crystal & symmetry & functional & mean distance from the Cl site to its 2 nearest neighbours [Å] \\
\hline
Cu2NCl & #5 & DFT (PBEsol) & 2.245 \\